Simulation summary

At the r2SCAN level, CNY₄ (No. 74) shows a mean Bader charge (Y) of 1.43 e, a mean Bader charge (C) of -2.43 e and a mean Bader charge (N) of -2.07 e.

At the HSE06 level, Li₃Te₃Y (No. 148) shows a calculated band gap of 2.51 eV.

According to r²SCAN+rVV10, CoCrTe₂ (No. 14) has a mean Bader charge (Co) of 0.17 e, a mean Bader charge (Cr) of 0.90 e and a mean Bader charge (Te) of -0.53 e.

At the r2SCAN level, Ca₃Cu₂Si₄ (No. 12) shows a mean Bader basin volume (Ca) of 14.0 Å³, a mean Bader basin volume (Cu) of 20.1 Å³ and a mean Bader basin volume (Si) of 24.9 Å³.